First-principles data

With PBEsol+D3(BJ), we obtain for CdZnTe2 (space group P-4m2) a calculated band gap of 1.0 eV.